Relaxed structures from a DFT study of NH2 adsorbed on Ir(211) precovered with 1.6 hfac per nm²

They can include metastable forms and reference structures, such as a clean host or a free molecule. Learned potentials proposed many of the starting structures, and made any amorphous part.

A slab (C15F18H5Ir120NO6), relaxed in rev-vdW-DF2 with the first 60 atoms held:
165
Lattice="13.643 0 0 -2.7286 13.3674 0 0 0 27.5" pbc="T T F"
Ir 6.822 0 6
Ir -0.273 1.337 6
Ir 6.276 2.674 6
Ir -0.819 4.01 6
Ir 5.73 5.347 6
Ir -1.364 6.684 6
Ir 5.184 8.02 6
Ir -1.91 9.357 6
Ir 4.639 10.694 6
Ir -2.456 12.031 6
Ir 2.183 0.446 6.788
Ir 8.732 1.782 6.788
Ir 1.637 3.119 6.788
Ir 8.186 4.456 6.788
Ir 1.091 5.792 6.788
Ir 7.64 7.129 6.788
Ir 0.546 8.466 6.788
Ir 7.094 9.803 6.788
Ir 0 11.139 6.788
Ir 6.549 12.476 6.788
Ir 11.187 0.891 7.575
Ir 4.093 2.228 7.575
Ir 10.642 3.565 7.575
Ir 3.547 4.901 7.575
Ir 10.096 6.238 7.575
Ir 3.002 7.575 7.575
Ir 9.55 8.912 7.575
Ir 2.456 10.248 7.575
Ir 9.004 11.585 7.575
Ir 1.91 12.922 7.575
Ir 0 0 8.363
Ir 6.549 1.337 8.363
Ir -0.546 2.674 8.363
Ir 6.003 4.01 8.363
Ir -1.091 5.347 8.363
Ir 5.457 6.684 8.363
Ir -1.637 8.02 8.363
Ir 4.912 9.357 8.363
Ir -2.183 10.694 8.363
Ir 4.366 12.031 8.363
Ir 9.004 0.446 9.151
Ir 1.91 1.782 9.151
Ir 8.459 3.119 9.151
Ir 1.364 4.456 9.151
Ir 7.913 5.792 9.151
Ir 0.819 7.129 9.151
Ir 7.367 8.466 9.151
Ir 0.273 9.803 9.151
Ir 6.822 11.139 9.151
Ir -0.273 12.476 9.151
Ir 4.366 0.891 9.938
Ir 10.914 2.228 9.938
Ir 3.82 3.565 9.938
Ir 10.369 4.901 9.938
Ir 3.274 6.238 9.938
Ir 9.823 7.575 9.938
Ir 2.729 8.912 9.938
Ir 9.277 10.248 9.938
Ir 2.183 11.585 9.938
Ir 8.732 12.922 9.938
Ir 13.347 1.329 10.714
Ir 6.249 2.668 10.711
Ir 12.789 4.005 10.713
Ir 5.697 5.344 10.718
Ir 12.252 6.678 10.717
Ir 5.158 8.015 10.716
Ir 11.702 9.351 10.717
Ir 4.605 10.689 10.719
Ir 11.16 12.023 10.717
Ir 4.067 13.358 10.718
Ir 8.712 1.776 11.445
Ir 2.167 0.438 11.452
Ir 1.605 3.11 11.457
Ir 8.154 4.449 11.465
Ir 1.059 5.78 11.465
Ir 7.617 7.131 11.46
Ir 0.517 8.462 11.461
Ir 7.062 9.797 11.458
Ir -0.029 11.136 11.457
Ir 6.525 12.466 11.454
Ir 11.194 0.894 12.265
Ir 4.1 2.234 12.27
Ir 10.655 3.563 12.319
Ir 3.564 4.896 12.322
Ir 10.099 6.254 12.288
Ir 3.002 7.579 12.269
Ir 9.546 8.918 12.335
Ir 2.461 10.268 12.321
Ir 9.012 11.582 12.303
Ir 1.921 12.919 12.305
Ir 0.018 0.005 13.121
Ir 6.563 1.35 13.109
Ir -0.537 2.683 13.115
Ir 6.013 4.008 13.108
Ir 12.548 5.339 13.123
Ir 5.47 6.682 13.138
Ir -1.634 8.028 13.115
Ir 4.905 9.354 13.125
Ir -2.176 10.691 13.124
Ir 4.384 12.041 13.141
Ir 8.96 0.448 13.754
Ir 1.873 1.779 13.761
Ir 8.476 3.114 13.774
Ir 1.373 4.453 13.787
Ir 7.875 5.786 13.764
Ir 0.752 7.116 13.772
Ir 7.329 8.466 13.782
Ir 0.255 9.794 13.776
Ir 6.776 11.111 13.767
Ir -0.315 12.454 13.766
Ir 2.641 8.873 14.549
Ir 4.31 0.883 14.558
Ir 10.829 2.19 14.567
Ir 3.733 3.543 14.578
Ir 10.316 4.89 14.554
Ir 3.177 6.246 14.555
Ir 9.763 7.566 14.616
Ir 9.207 10.245 14.553
Ir 2.118 11.562 14.558
Ir 8.659 12.917 14.553
N 3.119 7.605 16.129
C 11.869 0.459 16.399
O 11.452 1.746 16.422
C 4.843 1.796 16.394
O 4.412 3.081 16.415
F 7.087 2.604 16.547
O 10.096 5.284 16.491
O -0.94 6.633 16.454
C 3.836 0.715 16.614
F 0.456 1.273 16.648
C 9.642 6.555 16.563
C 10.53 7.703 16.625
H 4.007 7.782 16.609
O 8.988 10.5 16.604
O 1.936 11.802 16.614
C 8.111 12.757 16.596
F 6.79 0.449 16.813
F 7.406 5.751 16.832
H 2.366 7.457 16.808
C 11.995 7.574 16.763
F -1.286 9.958 16.775
F 11.083 12.477 16.805
H 7.152 13.181 16.922
H 2.878 1.123 16.964
C 6.237 1.673 17.018
C 13.243 0.31 17.058
H 10.108 8.586 17.113
C 8.391 11.454 17.169
C 1.419 12.783 17.201
C 8.313 6.626 17.327
F 7.753 7.859 17.299
C -0.995 8.818 17.448
F 0.345 8.705 17.517
F 13.124 0.425 18.405
F 6.15 1.85 18.361
F 6.552 10.62 18.392
F 8.518 6.303 18.626
C 7.807 11.122 18.553
F -1.469 8.954 18.71
F -0.318 12.13 18.666
C 0.983 12.518 18.656
F 8.548 10.206 19.195
F 1.718 11.552 19.224
F 7.713 12.223 19.324
F 3.812 0.27 19.401

A slab (C15F18H5Ir120NO6), relaxed in rev-vdW-DF2 with the first 60 atoms held:
165
Lattice="13.643 0 0 -2.7286 13.3674 0 0 0 27.5" pbc="T T F"
Ir 6.822 0 6
Ir -0.273 1.337 6
Ir 6.276 2.674 6
Ir -0.819 4.01 6
Ir 5.73 5.347 6
Ir -1.364 6.684 6
Ir 5.184 8.02 6
Ir -1.91 9.357 6
Ir 4.639 10.694 6
Ir -2.456 12.031 6
Ir 2.183 0.446 6.788
Ir 8.732 1.782 6.788
Ir 1.637 3.119 6.788
Ir 8.186 4.456 6.788
Ir 1.091 5.792 6.788
Ir 7.64 7.129 6.788
Ir 0.546 8.466 6.788
Ir 7.094 9.803 6.788
Ir 0 11.139 6.788
Ir 6.549 12.476 6.788
Ir 11.187 0.891 7.575
Ir 4.093 2.228 7.575
Ir 10.642 3.565 7.575
Ir 3.547 4.901 7.575
Ir 10.096 6.238 7.575
Ir 3.002 7.575 7.575
Ir 9.55 8.912 7.575
Ir 2.456 10.248 7.575
Ir 9.004 11.585 7.575
Ir 1.91 12.922 7.575
Ir 0 0 8.363
Ir 6.549 1.337 8.363
Ir -0.546 2.674 8.363
Ir 6.003 4.01 8.363
Ir -1.091 5.347 8.363
Ir 5.457 6.684 8.363
Ir -1.637 8.02 8.363
Ir 4.912 9.357 8.363
Ir -2.183 10.694 8.363
Ir 4.366 12.031 8.363
Ir 9.004 0.446 9.151
Ir 1.91 1.782 9.151
Ir 8.459 3.119 9.151
Ir 1.364 4.456 9.151
Ir 7.913 5.792 9.151
Ir 0.819 7.129 9.151
Ir 7.367 8.466 9.151
Ir 0.273 9.803 9.151
Ir 6.822 11.139 9.151
Ir -0.273 12.476 9.151
Ir 4.366 0.891 9.938
Ir 10.914 2.228 9.938
Ir 3.82 3.565 9.938
Ir 10.369 4.901 9.938
Ir 3.274 6.238 9.938
Ir 9.823 7.575 9.938
Ir 2.729 8.912 9.938
Ir 9.277 10.248 9.938
Ir 2.183 11.585 9.938
Ir 8.732 12.922 9.938
Ir 13.347 1.329 10.714
Ir 6.249 2.668 10.711
Ir 12.789 4.005 10.713
Ir 5.697 5.344 10.718
Ir 12.252 6.678 10.717
Ir 5.158 8.015 10.716
Ir 11.702 9.351 10.717
Ir 4.605 10.689 10.719
Ir 11.16 12.023 10.717
Ir 4.067 13.358 10.718
Ir 8.712 1.776 11.444
Ir 2.167 0.438 11.452
Ir 1.605 3.11 11.456
Ir 8.154 4.449 11.465
Ir 1.059 5.78 11.465
Ir 7.617 7.131 11.46
Ir 0.517 8.462 11.461
Ir 7.062 9.797 11.458
Ir -0.029 11.136 11.457
Ir 6.524 12.466 11.454
Ir 11.194 0.894 12.265
Ir 4.099 2.234 12.27
Ir 10.655 3.563 12.319
Ir 3.564 4.896 12.322
Ir 10.099 6.254 12.287
Ir 3.002 7.579 12.269
Ir 9.546 8.918 12.335
Ir 2.461 10.267 12.321
Ir 9.012 11.582 12.302
Ir 1.921 12.919 12.305
Ir 0.018 0.005 13.121
Ir 6.563 1.351 13.109
Ir -0.537 2.683 13.115
Ir 6.013 4.008 13.108
Ir 12.548 5.339 13.123
Ir 5.47 6.682 13.138
Ir -1.634 8.028 13.114
Ir 4.904 9.354 13.125
Ir -2.176 10.691 13.124
Ir 4.384 12.041 13.141
Ir 8.959 0.448 13.754
Ir 1.873 1.779 13.761
Ir 8.476 3.114 13.774
Ir 1.373 4.452 13.786
Ir 7.875 5.786 13.764
Ir 0.752 7.116 13.772
Ir 7.328 8.467 13.782
Ir 0.254 9.794 13.776
Ir 6.776 11.111 13.767
Ir -0.315 12.454 13.766
Ir 2.641 8.873 14.549
Ir 4.31 0.883 14.557
Ir 10.829 2.19 14.566
Ir 3.733 3.544 14.578
Ir 10.316 4.89 14.553
Ir 3.177 6.246 14.555
Ir 9.763 7.565 14.616
Ir 9.207 10.245 14.553
Ir 2.118 11.562 14.558
Ir 8.658 12.917 14.552
N 3.115 7.604 16.13
C 11.867 0.457 16.399
O 11.453 1.745 16.422
C 4.844 1.795 16.392
O 4.417 3.081 16.414
O -0.936 6.629 16.447
O 10.099 5.284 16.491
C 3.835 0.717 16.613
F 7.089 2.601 16.555
C 9.646 6.554 16.564
C 10.534 7.702 16.623
H 4.001 7.78 16.613
O 8.981 10.5 16.603
O 1.931 11.803 16.614
C 8.106 12.758 16.594
F 0.452 1.271 16.659
F 6.79 0.445 16.805
F 7.411 5.748 16.835
H 2.36 7.455 16.806
C 12 7.571 16.757
F -1.284 9.956 16.773
F 11.08 12.474 16.805
H 7.146 13.185 16.917
H 2.878 1.127 16.962
C 6.238 1.668 17.018
C 13.239 0.305 17.061
H 10.114 8.585 17.112
C 8.378 11.453 17.165
C 1.415 12.785 17.2
C 8.317 6.625 17.327
F 7.755 7.858 17.296
C -0.988 8.814 17.442
F 0.353 8.704 17.503
F 13.115 0.414 18.409
F 6.148 1.834 18.361
F 6.527 10.613 18.363
C 7.778 11.117 18.541
F 8.523 6.307 18.627
F -1.455 8.945 18.707
F -0.307 12.083 18.663
C 0.978 12.52 18.655
F 8.513 10.203 19.191
F 1.746 11.588 19.237
F 7.671 12.217 19.311
F 3.761 0.282 19.389

A slab (C15F18H5Ir120NO6), relaxed in rev-vdW-DF2 with the first 60 atoms held:
165
Lattice="13.643 0 0 -2.7286 13.3674 0 0 0 27.5" pbc="T T F"
Ir 6.822 0 6
Ir -0.273 1.337 6
Ir 6.276 2.674 6
Ir -0.819 4.01 6
Ir 5.73 5.347 6
Ir -1.364 6.684 6
Ir 5.184 8.02 6
Ir -1.91 9.357 6
Ir 4.639 10.694 6
Ir -2.456 12.031 6
Ir 2.183 0.446 6.788
Ir 8.732 1.782 6.788
Ir 1.637 3.119 6.788
Ir 8.186 4.456 6.788
Ir 1.091 5.792 6.788
Ir 7.64 7.129 6.788
Ir 0.546 8.466 6.788
Ir 7.094 9.803 6.788
Ir 0 11.139 6.788
Ir 6.549 12.476 6.788
Ir 11.187 0.891 7.575
Ir 4.093 2.228 7.575
Ir 10.642 3.565 7.575
Ir 3.547 4.901 7.575
Ir 10.096 6.238 7.575
Ir 3.002 7.575 7.575
Ir 9.55 8.912 7.575
Ir 2.456 10.248 7.575
Ir 9.004 11.585 7.575
Ir 1.91 12.922 7.575
Ir 0 0 8.363
Ir 6.549 1.337 8.363
Ir -0.546 2.674 8.363
Ir 6.003 4.01 8.363
Ir -1.091 5.347 8.363
Ir 5.457 6.684 8.363
Ir -1.637 8.02 8.363
Ir 4.912 9.357 8.363
Ir -2.183 10.694 8.363
Ir 4.366 12.031 8.363
Ir 9.004 0.446 9.151
Ir 1.91 1.782 9.151
Ir 8.459 3.119 9.151
Ir 1.364 4.456 9.151
Ir 7.913 5.792 9.151
Ir 0.819 7.129 9.151
Ir 7.367 8.466 9.151
Ir 0.273 9.803 9.151
Ir 6.822 11.139 9.151
Ir -0.273 12.476 9.151
Ir 4.366 0.891 9.938
Ir 10.914 2.228 9.938
Ir 3.82 3.565 9.938
Ir 10.369 4.901 9.938
Ir 3.274 6.238 9.938
Ir 9.823 7.575 9.938
Ir 2.729 8.912 9.938
Ir 9.277 10.248 9.938
Ir 2.183 11.585 9.938
Ir 8.732 12.922 9.938
Ir 13.345 1.332 10.713
Ir 6.25 2.669 10.711
Ir 12.79 4.003 10.718
Ir 5.698 5.348 10.718
Ir 12.249 6.677 10.716
Ir 5.158 8.016 10.716
Ir 11.702 9.348 10.714
Ir 4.604 10.69 10.718
Ir 11.161 12.024 10.708
Ir 4.067 13.362 10.718
Ir 2.165 0.44 11.45
Ir 8.713 1.781 11.454
Ir 1.611 3.114 11.453
Ir 8.159 4.449 11.468
Ir 1.055 5.78 11.464
Ir 7.619 7.129 11.459
Ir 0.521 8.461 11.461
Ir 7.06 9.798 11.456
Ir -0.034 11.133 11.461
Ir 6.523 12.473 11.453
Ir 11.187 0.906 12.292
Ir 4.099 2.236 12.267
Ir 10.653 3.545 12.346
Ir 3.568 4.898 12.32
Ir 10.098 6.246 12.291
Ir 3.003 7.579 12.268
Ir 9.555 8.913 12.328
Ir 2.464 10.273 12.325
Ir 9.009 11.576 12.263
Ir 1.922 12.921 12.304
Ir 0.021 -0.001 13.105
Ir 6.562 1.35 13.12
Ir -0.528 2.681 13.115
Ir 6.007 4.015 13.107
Ir 12.544 5.335 13.124
Ir 5.476 6.695 13.137
Ir -1.629 8.024 13.11
Ir 4.909 9.356 13.126
Ir 11.456 10.684 13.117
Ir 4.38 12.044 13.138
Ir 8.963 0.45 13.762
Ir 1.867 1.778 13.755
Ir 8.441 3.122 13.779
Ir 1.374 4.455 13.783
Ir 7.876 5.785 13.767
Ir 0.753 7.114 13.772
Ir 7.352 8.487 13.783
Ir 0.255 9.793 13.776
Ir 6.772 11.121 13.758
Ir -0.315 12.453 13.764
Ir 4.293 0.888 14.549
Ir 2.641 8.874 14.549
Ir 8.659 12.88 14.512
Ir 10.92 2.196 14.6
Ir 3.728 3.547 14.573
Ir 10.307 4.902 14.562
Ir 3.18 6.249 14.555
Ir 9.774 7.571 14.613
Ir 9.198 10.253 14.579
Ir 2.108 11.564 14.564
N 3.141 7.611 16.125
C 4.781 1.786 16.403
O 4.384 3.081 16.415
O -0.938 6.631 16.416
C 9.425 13.345 16.435
C 11.789 1.421 16.521
O 10.081 5.32 16.495
O 9.262 10.928 16.486
C 8.607 12.137 16.522
H 10.502 13.157 16.498
C 3.732 0.74 16.589
O 10.571 1.913 16.604
F 7.054 2.494 16.589
C 9.648 6.599 16.566
C 10.554 7.737 16.615
H 4.035 7.792 16.592
O 1.787 11.806 16.611
F 0.494 1.956 16.715
C 12.018 7.582 16.743
F 7.385 5.869 16.828
H 2.398 7.464 16.815
F -1.204 9.96 16.799
F 6.636 0.363 16.884
H 2.777 1.185 16.897
F 12.713 3.604 16.915
F 6.572 10.955 16.906
C 6.152 1.613 17.062
C 12.889 2.301 17.15
H 10.15 8.633 17.097
C 1.214 12.783 17.153
C 8.326 6.703 17.336
F 7.815 7.956 17.33
C 7.317 12.009 17.334
F 6.54 13.099 17.3
C -0.94 8.797 17.447
F 0.396 8.645 17.502
F 6.042 1.821 18.397
F -0.799 12.554 18.366
F 12.877 2.107 18.493
C 0.554 12.508 18.519
F 8.524 6.348 18.627
F 7.64 11.766 18.63
F -1.402 8.919 18.713
F 0.884 11.31 19.011
F 3.625 0.09 19.414
